Simulation summary

GaSnF5 in C2/c, No. 15, point defect Au_Sn, 1 in 4 by DFT-r2SCAN -> total spin magnetic moment of the cell 1 μ_B, max. atomic spin moment m_s 0.586 μ_B
TaCuRb2Se4 in P-1, No. 2, point defect Zn_Cu, 1 in 4 by DFT-r2SCAN -> total spin magnetic moment of the cell 1 μ_B, max. atomic spin moment m_s 0.226 μ_B
Sn3PtS6Se2 in P3m1, Sb substituting for Se (next to 3 Pt), 1 in 6 by HSE06+D3(BJ) (remark: doubtful: the moment doesn't fit the electron count, so bands are partly filled on this k-mesh) -> total spin magnetic moment of the cell 0.500 μ_B, max. atomic spin moment m_s 0.069 μ_B
Al6GaN7 in Imm2, No. 44, point defect C_N (site 1 of 4), 14.3% C by WC (remark: doubtful) -> total spin magnetic moment of the cell 0.249 μ_B, max. atomic spin moment m_s 0.124 μ_B
GeSi3 in P31m, No. 157, neutral point defect V_Ge (site 1 of 2), 72-atom cell by DFT-PBEsol (remark: doubtful) -> total spin magnetic moment of the cell 0.250 μ_B, max. atomic spin moment m_s 0.044 μ_B
ilmenite-type ZnGeO3 in R-3, Fe substituting for Ge, 1 in 8 by DFT-HSE06 -> total spin magnetic moment of the cell 4 μ_B, max. atomic spin moment m_s 3.695 μ_B
BeAgVO4 in I-4, neutral beryllium-on-silver antisite defect, 35-atom cell by DFT-PBEsol (remark: doubtful: the moment doesn't fit the electron count, so bands are partly filled on this k-mesh) -> total spin magnetic moment of the cell 0.857 μ_B, max. atomic spin moment m_s 0.147 μ_B
LiSrCrF6 in P312, neutral H interstitial, 27-atom cell by SCAN+rVV10 -> total spin magnetic moment of the cell 10 μ_B, max. atomic spin moment m_s 3.679 μ_B
rock-salt MgSe in Fm-3m, No. 225, point defect Mn_Mg, 1 in 27 by MS1 -> total spin magnetic moment of the cell 5 μ_B, max. atomic spin moment m_s 4.455 μ_B
Cd4SSe3 in Pm, neutral Cd interstitial, 32-atom cell by r²SCAN+D3(BJ) -> total spin magnetic moment of the cell 0.000 μ_B, max. atomic spin moment m_s 0.000 μ_B
AlGa3In4As8 in Pm, No. 6, neutral point defect V_In (site 3 of 4), 32-atom cell by DFT-PBEsol (remark: doubtful: the moment doesn't fit the electron count, so bands are partly filled on this k-mesh) -> total spin magnetic moment of the cell 0.781 μ_B, max. atomic spin moment m_s 0.157 μ_B
ZrLaSbO6 in P312, No. 149, point defect N_O, 5.56% N by r²SCAN+D3(BJ) -> total spin magnetic moment of the cell 1 μ_B, max. atomic spin moment m_s 0.719 μ_B
RhNiKCl6 in P312, No. 149, neutral point defect Rh_i, 27-atom cell by DFT-r2SCAN (remark: doubtful) -> total spin magnetic moment of the cell 4.999 μ_B, max. atomic spin moment m_s 1.575 μ_B
Ag2BiAlS4 in Pmn21, P substituting for S (site 1 of 3), 6.25% P by vdW-DF2 -> total spin magnetic moment of the cell 0.997 μ_B, max. atomic spin moment m_s 0.194 μ_B
Fe4Bi3LaO12 in Pm, No. 6, neutral point defect V_Bi (site 2 of 3), 40-atom cell by r²SCAN+rVV10 -> total spin magnetic moment of the cell 37 μ_B, max. atomic spin moment m_s 3.833 μ_B
LaTiNO2 in P1, As substituting for O (site 6 of 8), 12.5% As by DFT (LDA) (remark: doubtful) -> total spin magnetic moment of the cell 0.000 μ_B, max. atomic spin moment m_s 0.000 μ_B